{"formula": "CuLiS", "sg": "P63/mmc, No. 194", "case": "under biaxial strain of +3% in the (0001) plane, other dimensions fixed", "xc": "PBE", "lowest ω_opt(Γ) (< 0 if imaginary) [cm^-1]": 48.20}
{"formula": "YbC6", "sg": "P63/mmc, No. 194", "case": "under biaxial strain of -2.25% in the (0001) plane, other dimensions fixed", "xc": "PET-OMat-S (machine-learned potential)", "lowest ω_opt(Γ) (< 0 if imaginary) [cm^-1]": -54.94}
{"formula": "WTeCrO9", "sg": "P3m1, No. 156", "xc": "PET-MAD-S 1.6 (machine-learned potential)", "lowest ω_opt(Γ) (< 0 if imaginary) [cm^-1]": -312.2}
{"formula": "InTe (indium monotelluride)", "sg": "P63/mmc, No. 194", "xc": "PBE+D3(BJ)", "lowest ω_opt(Γ) (< 0 if imaginary) [cm^-1]": 12.84}